DFT results

Formula & Space group & Case & Functional & Result \\
\hline
BiVN$_{2}$F$_{2}$(010) surface & No. 65 & 15.1 Å thick layer & GGA-PBE & average distance from each atom to its closest neighbor 2.002 Å; film thickness t from the outermost nuclear positions 13.41 Å; minimum atomic pair distance r$_{min}$ 1.842 Å \\
NaMoO$_{2}$(11$\bar{2}$0) surface & No. 166 & 4.2 Å thick layer & GGA-PBEsol & average distance from each atom to its closest neighbor 2.107 Å; film thickness t from the outermost nuclear positions 3.507 Å; minimum atomic pair distance r$_{min}$ 1.998 Å \\
ZrPtS2Te2 & Pm & sheet, 2 layers & rev-vdW-DF2 & average distance from each atom to its closest neighbor 2.554 Å; thickness between the outermost atoms 9.792 Å; average interlayer spacing 6.251 Å \\
Cu2InAlO4 & C2/m & (010) surface, 4.6 Å film & GGA-PBE & average distance from each atom to its closest neighbor 1.872 Å; film thickness t from the outermost nuclear positions 3.316 Å; minimum atomic pair distance r$_{min}$ 1.772 Å \\
TaSe$_{2}$ & No. 194 & two-dimensional (2D) nanosheet, 3L & PBE+D3(BJ) & average distance from each atom to its closest neighbor 2.596 Å; thickness between the outermost atoms 16.08 Å; average interlayer spacing 6.357 Å \\
Ag2CuSn & Pmn21 & (100) surface, 9.2 Å film & GGA-PBEsol & average distance from each atom to its closest neighbor 2.772 Å; film thickness t from the outermost nuclear positions 7.123 Å; minimum atomic pair distance r$_{min}$ 2.676 Å \\
Zr$_{2}$SiGe(100) surface & No. 31 & 5.7 Å thick layer & GGA-PBEsol & average distance from each atom to its closest neighbor 2.579 Å; film thickness t from the outermost nuclear positions 4.081 Å; minimum atomic pair distance r$_{min}$ 2.465 Å \\
SnGeSeTe & No. 26 & two-dimensional (2D) nanosheet, 3L & rev-vdW-DF2 & average distance from each atom to its closest neighbor 2.721 Å; thickness between the outermost atoms 14.32 Å; average interlayer spacing 5.689 Å \\
rock-salt ScN(001) surface & No. 225 & 18.0 Å thick layer & GGA-PBEsol & average distance from each atom to its closest neighbor 2.202 Å; film thickness t from the outermost nuclear positions 15.53 Å; minimum atomic pair distance r$_{min}$ 2.162 Å \\
CaAlAs(11$\bar{2}$0) surface & No. 156 & 7.9 Å thick layer & GGA-PBEsol & average distance from each atom to its closest neighbor 2.626 Å; film thickness t from the outermost nuclear positions 5.553 Å; minimum atomic pair distance r$_{min}$ 2.479 Å \\
CuPt-ordered InGaP$_{2}$(11$\bar{2}$0) surface & No. 160 & 8.0 Å thick layer & GGA-PBEsol & average distance from each atom to its closest neighbor 2.383 Å; film thickness t from the outermost nuclear positions 6.771 Å; minimum atomic pair distance r$_{min}$ 2.323 Å \\
TiN(001) surface & - & 8.3 Å thick layer & LDA & average distance from each atom to its closest neighbor 2.017 Å; film thickness t from the outermost nuclear positions 6.347 Å; minimum atomic pair distance r$_{min}$ 1.949 Å \\
2H-CuAlO2 & P63/mmc & (11-20) surface, 7.2 Å film & GGA-PBE & average distance from each atom to its closest neighbor 1.849 Å; film thickness t from the outermost nuclear positions 5.883 Å; minimum atomic pair distance r$_{min}$ 1.781 Å \\
CrSiTe$_{3}$ & No. 148 & two-dimensional (2D) nanosheet, 3L & rVV10 & average distance from each atom to its closest neighbor 2.558 Å; thickness between the outermost atoms 17.33 Å; average interlayer spacing 6.925 Å \\
In$_{4}$AlP$_{4}$Sb(010) surface & No. 8 & 6.3 Å thick layer & GGA-PBE & average distance from each atom to its closest neighbor 2.518 Å; film thickness t from the outermost nuclear positions 5.183 Å; minimum atomic pair distance r$_{min}$ 2.333 Å \\
Si$_{2}$CGe(11$\bar{2}$0) surface & No. 160 & 5.2 Å thick layer & GGA-PBE & average distance from each atom to its closest neighbor 2.008 Å; film thickness t from the outermost nuclear positions 4.775 Å; minimum atomic pair distance r$_{min}$ 1.811 Å \\
MgZnTe$_{2}$(11$\bar{2}$0) surface & No. 160 & 4.4 Å thick layer & GGA-PBEsol & average distance from each atom to its closest neighbor 2.603 Å; film thickness t from the outermost nuclear positions 2.866 Å; minimum atomic pair distance r$_{min}$ 2.557 Å \\
HfPt$_{2}$S$_{6}$ & No. 162 & two-dimensional (2D) nanosheet, number of layers: 1 & r2SCAN+D3(BJ) & average distance from each atom to its closest neighbor 2.416 Å; thickness between the outermost atoms 2.779 Å; unit cell dimension a 6.038 Å \\
MnP-type NiSi(100) surface & No. 62 & 7.8 Å thick layer & GGA-PBE & average distance from each atom to its closest neighbor 2.285 Å; film thickness t from the outermost nuclear positions 6.833 Å; minimum atomic pair distance r$_{min}$ 2.248 Å \\
Pd$_{2}$BiSb(11$\bar{2}$0) surface & No. 187 & 8.4 Å thick layer & GGA-PBE & average distance from each atom to its closest neighbor 2.722 Å; film thickness t from the outermost nuclear positions 6.445 Å; minimum atomic pair distance r$_{min}$ 2.657 Å \\
antifluorite Mg$_{2}$Pb(111) surface & - & 12.0 Å thick layer & GGA-PBE & average distance from each atom to its closest neighbor 2.935 Å; film thickness t from the outermost nuclear positions 9.386 Å; minimum atomic pair distance r$_{min}$ 2.879 Å \\
ZnBi$_{2}$O$_{6}$(001) surface & No. 136 & 5.0 Å thick layer & GGA-PBE & average distance from each atom to its closest neighbor 1.994 Å; film thickness t from the outermost nuclear positions 3.874 Å; minimum atomic pair distance r$_{min}$ 1.979 Å \\
CeLaTeI$_{2}$ & No. 160 & two-dimensional (2D) nanosheet, number of layers: 1 & PBE+D3(BJ) & average distance from each atom to its closest neighbor 3.168 Å; thickness between the outermost atoms 7.713 Å; unit cell dimension a 4.391 Å \\
antifluorite Mg$_{2}$Si(110) surface & - & 8.9 Å thick layer & GGA-PBEsol & average distance from each atom to its closest neighbor 2.694 Å; film thickness t from the outermost nuclear positions 6.710 Å; minimum atomic pair distance r$_{min}$ 2.671 Å \\